Computed values

Formula  System  Theory  Remark  Pair potential V(r) at r = 2.8 Å [eV]  Pair potential V(r) at r = 3 Å [eV]  Pair potential V(r) at r = 3.25 Å [eV]  Pair potential V(r) at r = 3.5 Å [eV]  Pair potential V(r) at r = 3.75 Å [eV]  Pair potential V(r) at r = 4 Å [eV]
Sr–Sr pair (neutral atoms, isolated)  lowest electronic state found, relative to the separated-atom limit  scalar-relativistic MP2  not checked against measurements  2.412  1.821  1.050  0.530  0.217  0.039